With HSE06 hybrid DFT, we obtain for F-43m AlSb(110) deposited on P-4m2 CdZnTe2(112) [zincblende (110)] (remark: not checked against measurements) a valence offset (film less substrate) of 0.36 eV and a conduction offset (film less substrate) of 0.38 eV.
With r²SCAN+rVV10 with HSE06 band edges, we obtain for I-42d ZnSiAs2(100) deposited on I41/amd BaCu2O2(001) a valence offset (film less substrate) of 0.80 eV and a conduction offset (film less substrate) of -0.09 eV.
With HSE06 hybrid DFT, we obtain for I-42d AgInS2(110) deposited on P-4m2 AlInP2(112) [zincblende (110)], lattice match 2 (remark: not checked against measurements) a valence offset (film less substrate) of -0.32 eV and a conduction offset (film less substrate) of -1.05 eV.
Calculations on Pnnm RuAs2(101) deposited on C2/c Li3TaO4(001) with r²SCAN+rVV10 with HSE06 band edges yield a valence offset (film less substrate) of 3.37 eV and a conduction offset (film less substrate) of -1.79 eV.
With r²SCAN+rVV10 with HSE06 band edges, we obtain for I-42d CdSnP2(100) deposited on F-43m BeTe(100), lattice match 2 (remark: not checked against measurements) a valence offset (film less substrate) of -0.47 eV and a conduction offset (film less substrate) of -1.66 eV.
Calculations on Fd-3m Ge(110) deposited on F-43m CdS(110) with HSE06 hybrid DFT yield a valence offset (film less substrate) of 1.83 eV. As measured, the interface of Ge with CdS has a valence band offset of 1.72 eV (in size, average of several experiments, no intralayer).
With r²SCAN+rVV10 with HSE06 band edges, we obtain for R-3m KNdS2(0001) on R-3m BaSiF6(11-20) (remark: 4f levels left out) a valence offset (film less substrate) of 7.70 eV and a conduction offset (film less substrate) of 0.46 eV.
Calculations on Fd-3m Si(100) deposited on Cmcm Gd3NbO7(010) with r²SCAN+rVV10 with HSE06 band edges (remark: 4f levels left out) yield a valence offset (film less substrate) of 2.96 eV and a conduction offset (film less substrate) of -0.18 eV.